crystal & space group & system & method & remark & net magnetic moment [μB per atom] \\
\hline
ZrNi6Zn & P-6m2 & - & DFT-PBEsol & - & 0.02 \\
Ca$_4$FeNi$_2$C$_5$ & No. 12 & biaxially strained by -3% in the (001) plane & DFT-PBEsol & not the ground state & 0.11 \\